Simulation summary

* Ni3Sn2Sb2 (space group C2/m), (001) surface, 15.1 Å film: vdW-DF-cx work function 4.06 eV
* NbN, (11-20)-cut slab, about 9 Å thick, with In for the outermost Nb: GGA-PBE work function 3.85 eV